crystal, space group, case, functional, p-orbital spin population in the atom's PAW sphere [electrons]
m-HfO₂, -, "complex formed by a titanium-on-hafnium substitution and a zirconium-on-hafnium substitution, charge +1, spin 1/2, about C1 symmetry, nucleus: O with 1 Ti at 1.88 Å and 2 Hf at 2.16 to 2.21 Å, 2.59 Å from the atom with the most spin", HSE, 0.080
alpha-Al₂O₃, #167, "complex formed by a carbon-on-aluminum substitution and a silicon-on-aluminum substitution, charge +1, spin 1/2, about C3 symmetry, nucleus: O with 4 Al at 1.84 to 1.96 Å, 2.57 Å from the atom with the most spin, mean of 3 alike", HSE, 0.010